Simulation summary

formula & symmetry & theory & mean atomic volume [A^3/atom] \\
\hline
CaPdAl4 & Cmcm, No. 63 & r²SCAN & 18.7 \\